Formula & Space group & Method & Mean Bader charge (Ca) [e] & Mean Bader charge (Rh) [e] & Mean Bader charge (Al) [e] \\
\hline
CaRh₂Al₉ & P6/mmm & DFT-r2SCAN & 1.42 & -5.22 & 1.00 \\